Computed values

GaN, complex formed by B replacing Ga and Li replacing Ga, charge -1, C1 symmetry, local vibrational mode: the 8th highest of 9, in a phonon gap by r²SCAN (remark: its lab check passed, but had no case like this) => harmonic vibrational wavenumber 403 1/cm, harmonic wavenumber ν̃ of the ⁶Li-labeled defect (⁶Li replacing ⁷Li) 411 1/cm
polar orthorhombic (Pca21) HfO2 with Na on 6.25% of the cation sites and compensating vacancies on 4.69% of the O sites, stress-free, one quasi-random Hf30Na2O61 cell by r2SCAN+rVV10 => Q$_{Bader}$(Na), mean 0.88 e, Q$_{Bader}$(Hf), mean 2.72 e, Q$_{Bader}$(O), mean -1.37 e
hexagonal OZn [#186], wurtzite structure, under a constant hydrostatic pressure of 8 GPa, in tension along [2-1-10], other stresses relaxed, stress and strain counted from the hydrostatic state by r²SCAN (remark: not checked against measurements) => ideal strength in tension (first peak of the true stress vs. strain curve) 10.0 GPa, nominal tensile strain at the stress maximum 13.8 %
hydroxylated monoclinic HfO2(001), with 7.6 bridging OH per nm², then modified (OH replaced by F: 0.9 per nm²), recoil ejection of HfF from the surface, kick along the outward normal to the group HfF as a whole with ligands that it shared with its neighbours, which has 5 Hf-O and 1 F-Hf bonds to the surface and whose Hf lies 1.75 Å below the highest atom, 1.06 nm² cell at 0 K by r²SCAN (remark: not checked against measurements) => frozen-geometry removal energy E$_{rem}$ of neutral HfF 20.53 eV
SnS-type Janus monolayer Ge$_{2}$SSe having Ge–S atoms on the top face and Ge–Se atoms on the bottom face, in a form with no polar shift, on its own relaxed lattice by GGA-PBEsol (remark: not checked against measurements) => energy measured from that of the polar phase 41.92 meV per 4-atom cell
a Si vacancy with added H near the interface of nitrided SiO2 on 4H-SiC(11-20), 2.2 Å into the 4H-SiC from interface 1 by HSE (remark: one site in one model; not checked against measurements) => detachment energy of hydrogen as a free atom, with the charge state staying at -2 4.40 eV
a free-standing (100) film of 6 cation layers cut from α-PbO2-type (Pbcn) GeO2, indexed on a 4.3 × 5.3 × 4.8 Å cell, with 1 H2O taken up on each face per 25 Å² cell by r2SCAN on r2SCAN+rVV10 geometries (remark: not checked against measurements; sensitive to the arrangement of H) => size of the vacuum-level shift from one face to the other 0.00 eV
OH-terminated α-cristobalite SiO$_{2}$(101) with 4.9 single Si-OH groups per nm², band of the O-H stretch of OH bonded to Si (the higher in wavenumber of 2 such; one mode per cell) at the reacting site after the step O-SiMe3* + Si2Cl6 → O-Si(SiCl3)Cl2* + SiMe3Cl (earlier: SiMe3(NMe2) binds at O-H and loses NMe2 as HNMe2; SiCl3 = trichlorosilyl), 1.6 nm² cell by r2SCAN+rVV10 (remark: the product may have lower forms) => mean bond length ⟨r⟩ of the stretching bonds 0.960 angstrom, longitudinal interatomic force constant (Cartesian IFC) of the bond 50.4 eV/Å²
Si/Si$_{0.75}$Ge$_{0.25}$(001) pseudomorphic heterostructure, Si atom (bonded to 4 Si at 2.35 to 2.37 Å; 2.9 Å from the defect's centre; 7.6 Å into the Si0.75Ge0.25 from the interface) at interstitial H (charge -1; 7.7 Å into the Si0.75Ge0.25 from the interface) in a stack by r2SCAN ΔSCF on HSE06 geometries (remark: atoms' shifts narrowly missed their lab check; one small model of the interface; the frozen core made Si's shifts 12% too large in test molecules) => Si 2p core-level shift relative to the mean binding energy inside defect-free Si$_{0.75}$Ge$_{0.25}$ -0.29 eV
reaction in which Br$_{2}$ in water oxidizes the gallium–nitrogen bond of the GaN model cluster GaCl$_{2}$(H$_{2}$O)-NH$_{2}$, 3 further explicit waters, etchant at 1 mol/L, multistep oxidation by ωB97M-V/SMD//B3LYP-D4 (remark: this method missed its lab check; the vibrations don't confirm a saddle; includes the metal's uptake of water; the metal may hold too few waters) => E$_{el}$(TS2, Br–Br breaking) − E$_{el}$(separated reactants) -18.9 kJ/mol, E$_{el}$(TS4, Ga–N cleavage) − E$_{el}$(separated reactants) -22.6 kJ/mol
amorphous In-Zn oxide (In:Zn = 2:1), In atom (bonded to 6 O; 3.86 Å from the defect) at interstitial H (charge -1; as a hydroxyl; nearest metals Zn at 2.5 Å, Zn at 2.6 Å, In at 2.7 Å, In at 2.8 Å and In at 2.9 Å) by HSE06 on r2SCAN geometries (remark: such values missed their lab check, which had only other elements; a learned potential made the glass; metals trap two of the electrons, and in HSE06 such forms are almost never as stable as charge +1; includes a lasting rearrangement of the glass) => ¹¹⁵In nuclear quadrupole coupling constant (C_Q) -204 MHz
N_O defect near the interface between amorphous HfO$_{2}$ and the amorphous In$_{3}$GaZn$_{2}$O$_{8}$ beneath it, 0.5 Å into the amorphous In3GaZn2O8 from interface 1, at a site bonded to 1 Ga + 1 Hf + 1 Zn by HISS (remark: one site in one model; includes a wider rearrangement of the stack; the same calculation in HSE06 missed its lab check) => effective U for charge state 0 0.91 eV
β-Si3N4(0001) with 6.0 NH2 and 6.0 NH per nm², after 4.0 exchanges per nm² of NH2 for F, one impact of a neutral 50 eV Ar atom, incident along the normal, aimed at a point 0.1 Å from the highest Si atom, on a line that passes 0.54 Å from H 0.8 Å above the top and 0.95 Å from N at the top, slab at 0 K, depths below the host's highest atom, negative above it by r2SCAN molecular dynamics (remark: one trajectory, not a mean) => E$_{kin}$ of the slab at 29.5 fs 16.43 eV, E$_{kin}$ of the slab at 31.7 fs 16.42 eV, E$_{kin}$ of the slab at 57.2 fs 15.02 eV, E$_{kin}$ of the slab at 74.9 fs 15.46 eV, E$_{kin}$ of the slab at 92.5 fs 14.74 eV, E$_{kin}$ of the slab at 126 fs 12.76 eV
bare Mo(110), band of the in-plane vibration of H bonded to three Mo (mixed with the up-and-down vibration of H bonded to three Mo; the lower in wavenumber of 2 such; one mode per cell) at the reacting site after the step Et* → CH2=CH2* + H* (earlier: Et is adsorbed alone), 1.1 nm² cell by GGA-PBEsol (remark: not checked against measurements; the product may have lower forms) => per-cell infrared absorption intensity for light polarized normal to the surface 0.1 km/mol
amorphous In-Ga-O with In:Ga = 1:2, O atom (bonded to 2 In and 1 Ga; 3.01 Å from the defect) at an O vacancy (charge +2; the missing O was bonded to 2 In and 1 Ga; nearest metals In at 2.2 Å, In at 2.3 Å, Ga at 2.8 Å, Ga at 3.3 Å and Ga at 3.5 Å) by HSE06 on r2SCAN geometries (remark: such values missed their lab check; a learned potential made the glass; includes a lasting rearrangement of the glass) => ¹⁷O QCC (C_Q) 4.22 MHz
gaseous Se(iPr)2, name: diisopropylselenium by binary-encounter-Bethe (BEB) theory on G0W0 levels//ωB97X-D3(BJ) (remark: not checked against measurements) => ionization rate constant K$_{iz}$ for Maxwellian electrons at T$_{e}$ = 2 eV 9.1e-16 m³/s, ionization rate constant K$_{iz}$ for Maxwellian electrons at T$_{e}$ = 3 eV 6.1e-15 m³/s, ionization rate constant K$_{iz}$ for Maxwellian electrons at T$_{e}$ = 5 eV 3.5e-14 m³/s, ionization rate constant K$_{iz}$ for Maxwellian electrons at T$_{e}$ = 10 eV 1.7e-13 m³/s